Calculated properties

crystal  symmetry  case  functional  volume [A^3/atom]
AsPdRh  P4/nmm  +0.8% uniaxial strain along [100]  r²SCAN  15.6
ordered GaSe0.5S0.5  P2/m  -  HSE06+D3  23.6